Simulation summary

wurtzite GaN co-doped with Ca (16.7% of cation sites) and Si (16.7% of cation sites), (0001) growth plane, 0% biaxial strain, disorder represented by a single quasi-random Ga32Ca8Si8N48 supercell / r2SCAN+rVV10 / density 5.064 g cm⁻³ / effective polar phonon frequency for E ⊥ c 512 cm⁻¹ / effective polar phonon frequency along the c axis 479 cm⁻¹
NiSi (Pnma), randomly placed Hf atoms on Si sites, 12.0 per 100 lattice sites, or 24% of the Si sites / DFT (PBEsol) (remark: the lattice partly rebuilt itself on relaxing; a cell changed shape, which a film might not allow; not fully relaxed) / density 8.13 g cm⁻³ / (V − V_perfect)/V_perfect at equal number of lattice sites (uncertainty ≥ 0.5 pp) 6.0 %
monoclinic (P21/c) ZrO2 with Y on 3.12% of the cation sites and Cl on 1.56% of the anion sites, stress-free, one quasi-random Zr31YO63Cl cell / r2SCAN+rVV10 / density 5.822 g cm⁻³ / effective frequency of the polar lattice vibrations 341 cm⁻¹
hexagonal Ru (P6_3/mmc), random distribution of In on the Ru sublattice, 12.0 defects per 100 lattice sites / DFT (PBEsol) / density 12.2 g cm⁻³ / (V − V_perfect)/V_perfect at equal number of lattice sites (uncertainty ≥ 0.5 pp) 5.5 %
cubic CoSi (P2_13), C atoms randomly occupying interstitial sites, 3.1 defects per 100 lattice sites, initialized ferromagnetically / DFT (PBEsol) (remark: the interstitials may not be on their most stable site) / density 6.74 g cm⁻³ / (V − V_perfect)/V_perfect at equal number of lattice sites (uncertainty ≥ 0.5 pp) 2.5 %
cubic TiN (Fm-3m), random distribution of Ta on the Ti sublattice, defect-to-lattice-site ratio 2.9:100, corresponding to 6% of the titanium positions / DFT (PBEsol) / density 6.14 g cm⁻³ / (V − V_perfect)/V_perfect at equal number of lattice sites (uncertainty ≥ 0.5 pp) 0.8 %
solid Mg(C2H12B2N)2(dme) (C2H12B2N has SMILES [BH3-][N+]([BH3-])(C)C), molecular crystal, space group C2/c, Z = 4 in the primitive cell / rev-vdW-DF2 / density 0.963 g cm⁻³ / unique-axis length 13.458 Å / lowest Γ-point optical phonon wavenumber 26 cm⁻¹
cubic CoSi2 (Fm-3m), C atoms randomly occupying interstitial sites, 5.8 per 100 host lattice sites, initially placed at the site picked by a machine-learned interatomic potential / DFT (PBEsol) (remark: the interstitials may not be on their most stable site; many defects may have changed form on relaxing; not fully relaxed) / density 4.99 g cm⁻³ / (V − V_perfect)/V_perfect at equal number of lattice sites (uncertainty ≥ 0.5 pp) 3.9 %
cubic NiAl (Pm-3m), random distribution of S on the Al sublattice, defect-to-lattice-site ratio 2.8:100, corresponding to 6% of the aluminum positions / DFT (PBEsol) / density 6.08 g cm⁻³ / (V − V_perfect)/V_perfect at equal number of lattice sites (uncertainty ≥ 0.5 pp) 0.7 %
Sc/H co-substituted polar orthorhombic Hf0.5Zr0.5O2, Sc at 3.12% of the cation sublattice and H at 1.56% of the anion sublattice, stress-free, Zr16Hf15ScO63H SQS supercell, one configuration / r2SCAN+rVV10 / density 8.048 g cm⁻³ / effective frequency of the polar lattice vibrations 314 cm⁻¹
Al-doped monoclinic ZrO2 (P21/c) with Al on 12.5% of cation sites and charge-compensating vacancies on 3.12% of O sites, lattice-matched to the polar phase's (111) plane under +2% biaxial strain, own minimum-energy orientation, cation disorder from a single Zr28Al4O62 SQS / r2SCAN+rVV10 / density 5.653 g cm⁻³ / effective frequency of the polar lattice vibrations 336 cm⁻¹